First-principles data

Formula	Symmetry	Case	Functional	Remark	Result
Ti5Nb	Cmmm	-	DFT-PBEsol	-	atomic volume 16.7 Å^3/atom
CdAlSbSe	#160	-	SevenNet-l3i5 (machine-learned potential)	without LO-TO splitting	highest Γ-point phonon frequency 317 cm⁻¹
intermetallic TaCo2Ni	#123	lattice fixed to that of TaRh2Ni	r2SCAN-L	-	density of states within about 0.2 eV of the Fermi energy 0.404 states/eV per atom; mean Fermi velocity ⟨v_F⟩ 2.667 10⁵ m/s; spin polarisation in the vicinity of the Fermi level -84.33 %; largest on-site spin moment 0.667 μ_B
CdMg4S4Se	#119	(110) in-plane biaxial strain of -4.5%, no out-of-plane cell relaxation	PBEsol+D3	-	elastic strain energy 40.65 meV atom⁻¹; average in-plane stress (σ_xx + σ_yy)/2 (tensile > 0) -6.753 GPa
lanthanum molybdenum tin carbide LaMo2Sn2C	#123	-	PET-OMAD-S (machine-learned potential)	-	formation energy per atom -0.22 eV atom⁻¹
copper scandium aluminum oxide Cu3Sc2AlO6	#12	-	r2SCAN-L	-	effective mass of electrons 1.09 m_e
intermetallic TaMnIrNi	#47	lattice fixed to that of VMnIrNi	DFT-PBEsol	without LO-TO splitting	highest Γ-point phonon frequency 305 cm⁻¹
intermetallic Ta3Mo5	#123	-	r2SCAN+D3(BJ)+SOC	-	atomic volume 16.2 Å^3/atom